Calculated properties

r²SCAN predicts that the (001) surface of rock-salt ThN (Fm-3m) (7.7 Å film) has a mean nearest-neighbour distance of 2.522 Å, a z_max − z_min of the slab's atomic positions of 5.131 Å and a shortest interatomic contact of 2.478 Å.

GGA-PBEsol gives MoInO4 (Cmmm) a magnetic moment of 0.2 μB/atom.